We ran DFT (PBEsol) on monoclinic Nd2Ru2Al2C (C2/m) and found that its volume is 18.5 Å³ per atom.
We ran DFT (PBEsol) on BAl4As4Sb (I-4m2) (remark: doubtful: the gap is so narrow that the bands may be inverted) and found that its hole mass (harmonic mean over directions) is 0.353 m_e.
We ran PET-OMAD-S (machine-learned potential) on rhombohedral Al5N3PBi (R3m) and found that its lowest optical phonon at the zone centre (negative if imaginary) is -29.02 cm⁻¹.
We ran HSE06 hybrid DFT on monoclinic Ti4AsSb2Bi (P2/m) (in the Sc4AsSb2Bi lattice) and found that its calculated band gap is 0.00 eV.
We ran MS-PBEl on BaCuTeO6 (P-31c) and found that its density of states within about 0.4 eV of the Fermi level is 0.453 states/eV per atom.
We ran SevenNet-l3i5 (machine-learned potential) on MoPtSi (Cmmm) (remark: doubtful: it relaxed to a cell whose proportions differ from the given one's by over 8%) and found that its shear modulus (Hill average) is 52.13 GPa, its Young's modulus (Hill average) is 144.9 GPa, its Poisson's ratio (Hill average) is 0.390, its longitudinal speed of sound in a polycrystal is 4.897 km/s, its transverse speed of sound in a polycrystal is 2.079 km/s and its elastic Debye temperature is 286.0 K.
We ran DFT-LDA on triclinic C2H6N10S2 (P-1) and found that its mean electron mass is 2.62 electron masses.
We ran DFT (PBEsol) on orthorhombic CsNpCuS3 (Cmcm) (+3% axial strain in the [010] direction) and found that its net moment is 0.50 μB per atom.
We ran PET-OMat-S (machine-learned potential) on rock-salt AlSb (Fm-3m) and found that its energy of formation is 0.08 eV per atom. Experimentally, AlSb (zincblende, F-43m) has a formation enthalpy of -50.2 kJ/mol, or -0.26 eV/atom (300 K).
When Ni2CuIn4 (R-3m) is calculated with HSE06 hybrid DFT, the density of states within about 0.2 eV of the Fermi level is 0.385 states/eV per atom.
When rhombohedral Mn2Co4AlSi (R-3m) is calculated with DFT (PBEsol), the net moment is 1.12 μB per atom.
When trigonal Mg2Y3In (P-3m1) is calculated with PET-OMat-S (machine-learned potential), the lowest optical phonon at the zone centre (negative if imaginary) is 74.13 cm⁻¹.
When kyanite (Al2SiO5) (P-1) (-1.2% biaxial strain in the (100) plane) is calculated with r2SCAN meta-GGA, the hole mass (harmonic mean over directions) is 2.256 m_e, the energy relative to the unstrained cell is 4.021 meV/atom and the mean in-plane stress, positive in tension is -5.499 GPa.
When monoclinic MnS5F (C2) is calculated with r2SCAN+rVV10, the net moment is 0.52 μB per atom.
When orthorhombic MnCo2B4 (Immm) (two-up, two-down spin sequence) is calculated with rMS-RPBEl (remark: doubtful: it includes the strain energy of another functional's geometry), the energy relative to the parallel start is 11.51 meV per Mn atom.
We ran SevenNet-l3i5 (machine-learned potential) on tetragonal AgSc4AlSe8 (P-42m) (-2.4% axial strain in the [100] direction) and found that its energy relative to the unstrained cell is 0.820 meV/atom and its uniaxial stress, positive in tension is -0.333 GPa.